First-principles data

compound & symmetry & case & method & remark & result \\
\hline
interstitial H near the interface of Si3N4 on GaN(1-100) & - & 0.0 Å into the GaN from interface 2, bonded to 1 N at charge +1, bonded to 1 Si at charge -1 & HISS & one site in one model; shallow levels aren't counted; its depth differs with its charge & energetically favoured charge state with E$_F$ at the top of the GaN valence band 1 e; stable charge state at the CBM of GaN -1 e \\
InAlP$_2$ (P-4m2) with a substitutional Mg concentration of 3.4×10²⁰/cm³ (3.12% of Al lattice sites) & - & ordered alloy, neutral dopants in a periodic supercell, undoped r2SCAN lattice parameters, without SOC & DFT (r2SCAN) & not checked against measurements & dopant scattering strength for holes 0.17 eV from the band edge at scattering vector 0.48 Å⁻¹, as rms matrix element times cell volume 100 eV Å³ \\
O vacancy near the interface of SiO$_2$ on the polar faces of GaN & - & 3.0 Å into the amorphous SiO2 from interface 1, the Ga face, (0001), of GaN against SiO2, total charge 0, reaction: among the atoms of Si-Si + HF, a step that breaks Ga-F, Si-Si and O-H and forms Ga-H, Si-F and Si-F & hybrid DFT (HSE06) & one path at one site in one model; a more direct path may be much lower; more than one step, with one saddle converged; not checked against measurements & energy of the transition state with respect to the neutral site plus free HF 0.43 eV \\
2 × 1 H-covered (001) surface of cubic 3C-SiC & - & reaction Cl(g) + H* → HCl(g) (abstraction by a radical) at a surface Si atom, slab model with a 1.52 nm² lateral cell & HSE06-D3(BJ)//r2SCAN+rVV10 & r2SCAN+rVV10 missed its lab check on barriers; no saddle was found; the barrier from the intact adsorbed state is unknown; the path is probably at a poor site & max(E$_j$ − E$_i$) over all states i and later states j of the reaction path, including the desorbed state 0.29 eV \\
the reaction NH3* → NH2* + H* on Ru(10-15) precovered with 1.8 acac per nm² & - & 1.69 nm² cell, acac: acetylacetonate & r2SCAN+rVV10//rev-vdW-DF2 & the same calculation in rev-vdW-DF2 missed its lab check on clean surfaces' barriers & barrier height from the adsorbed reactant to the transition state 1.18 eV; E$_a$ of the reverse step, with the products adsorbed apart as the reference 1.61 eV \\
ZnInGaO4 & R3m & Mn on Ga's site, ordered model, neutral, 4 unpaired electrons & DFT-PBEsol & - & on-site IFC of Mn (softest axis) 14.1 eV/Å²; middle eigenvalue of the on-site force-constant matrix of Mn 14.1 eV/Å²; on-site force constant of Mn along the stiffest direction 22.5 eV/Å² \\
fourth transition state in the aqueous cleavage of the Si-O bond of SiF3-OSi(OH)3 (a cluster model of SiO2) by acid hydrolysis with H3O⁺ & - & 2 further explicit waters, etchant at 1 mol/L, associative path; at this point: H transfer & ωB97M-V/SMD//B3LYP-D4 & - & Si-O Wiberg bond order (bond to the leaving group) 0.33; IAO-derived charge of the silicon center 2.00 e; leaving O atom charge (IAO) -0.82 e \\
low quartz (silica) & - & vacancy-zirconium pair (V$_\text{O}$–Zr$_\text{Si}$), net magnetization 0 μB (q = 0), 1 μB (q = -1) & hybrid DFT (HSE06) & - & generalized coordinate change ΔQ, charge states 0/-1 2.23 amu^½ Å; maximum ionic displacement between the 0 and -1 charge states 0.19 Å \\
bare Co(0001) & - & ordered monolayer of the alkyne C12H5F17 (R-C≡CH → RCC* + ½ H2, R = 1H,1H,2H,2H-perfluorodecyl), 2.72 molecules per nm², 1 per cell & optB88-vdW on rev-vdW-DF2 geometries & not checked against measurements; uncertain by about 0.2 μB & m$_{spin}$(coated FM slab) − m$_{spin}$(uncoated FM slab) -1.9 μB per molecule \\
interstitial B at the coincidence interface of Pnma NiSi(010) with Ta-terminated WC-type TaN(0001) & - & solute coverage 1 atom per 1.42 nm², 5:19 coincidence cell, 7.4° rotation, TaN strained 3.5% and -3% & DFT-PBEsol & not checked against measurements; an idealized interface, with no sites tried inside the TaN & minimum segregation energy over all sites, referenced to an interstitial site in bulk NiSi (negative = attractive) -2.14 eV \\
bare Ta(110) surface & - & C atom (in C6H18N3Ti; bonded to 3 H and N; C-N 1.47 Å; one of 5 alike) of the adsorbed product of the step Ti(NMe2)4 → Ti(NMe2)3* + NMe2*, areal coverage of 0.81 per square nanometer & PBEsol ΔSCF on r2SCAN+rVV10 geometries & its lab check passed, but had no case like this; the product may have lower forms & E$_B$(C 1s) (E$_F$ = 0, calibrated to one experimental line) 285.54 eV \\
wurtzite aluminum nitride & - & platinum substitutional on aluminum (Pt$_\text{Al}$), charge -1, spin 1, about Cs symmetry, nucleus: Al with 4 N at 1.85 to 1.90 Å, 3.1 Å from the atom with the most spin, mean of 2 alike & hybrid DFT (HSE06) & - & ²⁷Al C$_Q$ -4.74 MHz; η$_Q$ 0.14; net unpaired spin inside the atomic Voronoi polyhedron 0.013 electrons; s-projected spin magnetization within the atom's PAW sphere -0.001 electrons; local p-channel spin population (PAW-sphere projection) -0.001 electrons; d-orbital spin population in the atom's PAW sphere 0.004 electrons \\
SiHMe3 adsorbed on fluorinated rutile TiO2(110), with 5.2 terminal F and 5.2 bridging F per nm² & - & coverage 0.87 per nm², reacted: split into SiC2H6F2 (with F2 from the surface, unbound) and CH4 (unbound), 1 Si-H and 1 Si-C bonds opened and 1 C-H bond formed & RPBE-D3//r2SCAN+rVV10 & not checked against measurements; electrons probably enter the slab's conduction band, so it's sensitive to the cell and method; depends on the slab's thickness; the surface is metastable, as it has a lower form; other products may be lower & reactive adsorption energy relative to the gas-phase molecule (negative = exothermic) -3.31 eV \\
indium gallium oxide (amorphous, 1 In per 1 Ga) & - & Ga atom (with a share of the trapped electrons; neighbours O at 1.89, 1.89 and 1.96 Å; nearest metal Ga at 2.66 Å; 1.53 Å from the defect) at an O vacancy (charge 0; the missing O was bonded to 3 Ga; nearest metals Ga at 1.5 Å, Ga at 1.6 Å, Ga at 2.4 Å, In at 3.4 Å and Ga at 3.4 Å) & DFT (r2SCAN) & not checked against measurements; a learned potential made the glass; with the core hole its sign may differ & initial-state ΔBE(Ga 1s) vs. the Ga mean in the defect-free film 0.06 eV; Ga 1s binding energy shift in the initial-state approximation, relative to the same atom without the defect 0.15 eV \\
gaseous Mo(PH3) & - & name: (phosphine)molybdenum & r2SCAN-D4//ωB97X-D3(BJ) & not checked against measurements; a species has a lower, rearranged form & adiabatic electron affinity for forming the anion as weakly bound fragments 0.27 eV \\
bare, unpassivated amorphous Al$_2$O$_3$ & - & F atom (bonded to W, and to Al of the surface; one of 2 alike) of intact adsorbed WF6, areal coverage of 0.90 per square nanometer & HSE06 ΔSCF on r2SCAN+rVV10 geometries & its lab check passed, but had no case like this; one small patch, and a learned potential made the glass; partly dissociated, with a bond stretched by over 18%; at best metastable, as a reacted form is lower & F 1s core-level binding energy (CLBE, from the surface's pre-adsorption vacuum level, aligned to one measured peak) 692.30 eV \\
diamond cubic Si & Fd-3m & Ge on Si's site next to S on Si's site, charge +1, spin 1/2, about C3v symmetry & PBEsol on HSE06 geometries & - & summed spin population Σρ(Ge) 0.23 electrons; summed spin population Σρ(S) 0.05 electrons; summed spin population Σρ(Si) 0.72 electrons \\
zinc-blende Si$_{0.5}$Ge$_{0.5}$ & - & tantalum substitutional on silicon (Ta$_\text{Si}$), an ordered alloy, charge -1, spin 1, about Td symmetry, nucleus: Ta with 4 Ge at 2.52 Å, part of the defect and with the most spin & hybrid DFT (HSE06) & transition-metal guests' couplings missed their lab check; much of the isotropic part may be the PAW potential's error; the PAW potential made test molecules' isotropic parts too large; the orbital term is left out, and may be large; the isotropic part lacks core polarization; in a test radical the isotropic part was over 25% off the all-electron value & A$_{iso}$(¹⁸¹Ta) -105 MHz \\
amorphous In-Zn oxide (In:Zn = 1:2) & - & O atom (bonded to 1 In and 3 Zn; 3.62 Å from the defect) at an O vacancy holding one H (charge -1; as H on metal; the missing O was bonded to 4 Zn; nearest metals Zn at 1.6 Å, Zn at 1.6 Å, Zn at 1.8 Å, Zn at 2.1 Å and Zn at 3.3 Å) & DFT (r2SCAN) & such values missed their lab check; a learned potential made the glass; it may ionize in a larger cell; metals trap two of the electrons, and in HSE06 such forms are almost never as stable as charge +1 & electric quadrupole coupling constant C_Q of the O-17 nucleus 2.96 MHz; asymmetry parameter η of the electric field gradient tensor 0.81 \\
the aqueous cleavage of the Ge-O bond of Ge(OH)3-OSiH3 (a cluster model of SiGe's oxide) by acid hydrolysis with H3O⁺ & - & 1 further explicit water, etchant at 1 mol/L, associative path & LC-ωPBE-D3(BJ)/SMD//B3LYP-D4 & this method missed its lab check; with so few waters the barrier may be far off & Gibbs free energy barrier at 25 °C (largest rise from the reactants or any preceding minimum) 64.9 kJ mol⁻¹; per-bond log10 TST rate (rate in s⁻¹) for 1 M etchant at T = 25 °C 1.4 \\
interface model of orthorhombic Hf$_{0.5}$Zr$_{0.5}$O$_2$(100) on a-SiO$_2$ & - & Si atom (bonded to 4 O at 1.58 to 1.69 Å; 2.7 Å from the defect's centre; 1.0 Å into the amorphous SiO2 from the interface) at an O vacancy with added H (charge +1; 0.4 Å into the orthorhombic Hf0.5Zr0.5O2 from the interface) in a stack & HSE06 ΔSCF & atoms' shifts narrowly missed their lab check; one small model of the interface; the alloy is an ordered stand-in; includes a wider rearrangement of the stack; the frozen core made Si's shifts 12% too large in test molecules & Si 2p core-level shift with respect to the mean binding energy in the interior of a-SiO$_2$ without the defect 0.49 eV \\
cubic ordered Ga$_{0.75}$Al$_{0.25}$P & P$\bar{4}$3m, no. 215 & boron substitutional on phosphorus (B$_\text{P}$), ordered compound, μ$_i$ set to the pure elements & rev-vdW-DF2 with HSE06 band edges & not checked against measurements & formation energy with the Fermi level at midgap 2.45 eV; favored charge state for the Fermi level at the gap center -2 e \\
Li substituted at the Nb position in non-crystalline Ni$_{60}$Nb$_{40}$ & - & mean across local environments, one per site & RPBE on r2SCAN geometries & not checked against measurements; a learned potential made the glass; only 2 sites gave a value & substitutional defect formation energy (bulk Li and bulk Nb reservoirs) 0.75 eV \\
aqueous scission of the scandium–oxygen bond in ScCl$_2$(H$_2$O)-OSc(OH)$_2$(H$_2$O) (a molecular model for Sc$_2$O$_3$) by HF in the presence of H$_3$O⁺ & - & pathway with the new ligand coordinating to the metal first, 3 additional explicit waters, preformed etchant complex at 1 mol/L & B3LYP-D4/C-PCM & this method missed its lab check; the metal has fewer neighbors than in many solids, so may react far more easily than its film; the metal may hold too few waters; ωB97M-V's barriers on metals are below measured ones; forms with a further bridge, which can be much lower, were left out & rise in G at 25 °C evaluated between the same two points as the ωB97M-V barrier 48.7 kJ mol⁻¹ \\
wurtzite beryllium oxide & P6$_3$mc, no. 186 & hydrogen-vacancy pair (H$_\text{i}$–V$_\text{Be}$), charge -1, atom: Be with 4 O at 1.57 to 1.69 Å, 2.6 Å from the defect & r2SCAN ΔSCF & such values missed their lab check, which had only other elements; functionals differ on Be's initial-state shifts & initial-state component of the beryllium 1s XPS chemical shift, referenced to the defect-free host -1.00 eV; final-state contribution to the Be 1s core-level shift relative to the perfect crystal 0.00 eV \\
4H-silicon carbide & - & oxygen-gallium pair (O$_\text{i}$–Ga$_\text{Si}$), 4H polytype, charge 0, spin 1/2, on the quasi-cubic site of Si, about Cs symmetry, nucleus: C with 3 Si at 1.86 to 1.88 Å and 1 Ga at 1.96 Å, 3.11 Å from the atom with the most spin & r2SCAN on HSE06 geometries & in a test radical the isotropic part was over 25% off the all-electron value & carbon-13 contact hyperfine coupling 31.4 MHz; anisotropic ¹³C HFC A$_{aniso}$ (A∥ = A$_{iso}$ + 2A_aniso) 5.13 MHz \\
Co_Al substitutional defect at the coincidence-site interface of Al$_3$Sc(111) and Ta-terminated WC-structured TaN(0001) & - & solute coverage 1 atom per 0.87 nm², 1:4 coincidence cell, 0° rotation, TaN strained -1.6% and -1.6% & DFT-PBEsol & not checked against measurements; an idealized interface, with no sites tried inside the TaN & solute segregation energy to the energetically preferred site from a substitutional site in bulk Al$_3$Sc (negative if bound) 0.47 eV \\
gallium zinc oxide (amorphous, 1 Ga per 5 Zn) & - & Zn atom (bonded to 4 O and 1 H; to 4 O without the defect; 1.76 Å from the defect) at an O vacancy with one H 2.3 Å away (charge -1; as H on metal; the missing O was bonded to 2 Ga and 1 Zn; the metals nearest to the vacant site are Ga at 1.6 Å, Ga at 1.8 Å, Zn at 2.5 Å, Zn at 2.9 Å and Zn at 3.3 Å) & DFT (r2SCAN) & not checked against measurements; a learned potential made the glass; metals trap two of the electrons, and in HSE06 such forms are almost never as stable as charge +1; without the cell's charged background, about 0.2 eV higher per unit of positive charge; with the core hole its sign may differ & initial-state ΔBE(Zn 1s) vs. the Zn mean in the defect-free film 0.06 eV; Zn 1s binding energy shift in the initial-state approximation, relative to the same atom without the defect 0.17 eV \\
monoclinic HfO$_2$($\bar{1}$11), bare before 0.8 nm⁻² of HCl was added & - & recoil ejection of HfCl from the surface, kick along the outward normal to the entire HfCl group with the ligands it shares with neighbours, 6 Hf–O and 2 Cl–Hf surface bonds, Hf 1.82 Å beneath the top atom, cell area 1.31 nm², 0 K & r2SCAN molecular dynamics & not checked against measurements & estimated final outward KE of escaped HfClO$_2$ following a recoil of 22.91 eV 0.70 eV; estimated final outward KE of escaped HfClO$_2$ following a recoil of 26.74 eV 3.47 eV; estimated final outward KE of escaped HfClO$_2$ following a recoil of 34 eV 8.78 eV \\
reaction SiH3N(CH3)2* → SiH2N(CH3)2* + H* on Si-terminated IrSi(011) (axes b < a < c) precovered with 3.8 PF3 per nm² & - & slab area 1.57 × 10⁻¹⁴ cm² per cell & harmonic transition-state theory on optB88-vdW//rev-vdW-DF2 & the same calculation in rev-vdW-DF2 missed its lab check on clean surfaces' barriers; the layer rearranges into a higher form than its reference, and a lower one may exist; any barrier to entering the layer is left out; may be too fast, as any rise to the separated fragments isn't counted & base-10 logarithm of the reaction probability per incident gas molecule at 300 °C, if not blocked by the layer -2.9 \\
Si dangling bond (backed by three O) with added H near the interface of SiO2 on Si0.75Ge0.25(001) strained to Si & - & depth in a-SiO$_2$ = 3.6 Å, relative to interface 2 & hybrid DFT (HSE06) & one site in one model; a lower structure may be missing; this method missed its lab check & H passivation (binding) energy vs. interstitial H at 5.4 Å depth in amorphous SiO$_2$, E$_F$ − E$_V$ = 0 in Si$_{0.75}$Ge$_{0.25}$, positive if bound 3.35 eV; E$_{bind}$(H) referenced to H interstitial 5.4 Å deep in a-SiO$_2$, E$_F$ = (E$_V$ + E$_C$)/2 of Si$_{0.75}$Ge$_{0.25}$, positive for binding 3.80 eV; H binding energy (positive if bound) relative to interstitial H 5.4 Å into amorphous SiO$_2$, Fermi level at the CBM of Si$_{0.75}$Ge$_{0.25}$ 3.64 eV \\
a-InGaZnO (In:Ga:Zn = 3:1:1) & - & Ga atom (bonded to 4 O; 3.40 Å from the defect) at an O vacancy holding two H (charge 0; as two H on metals; the missing O was bonded to 2 In and 1 Ga; nearest metals In at 1.8 Å, Ga at 2.0 Å, In at 2.9 Å, Zn at 3.1 Å and In at 3.3 Å) & LAK on r2SCAN geometries & such values missed their lab check; a learned potential made the glass; includes a lasting rearrangement of the glass & C_Q(⁷¹Ga) -16.9 MHz \\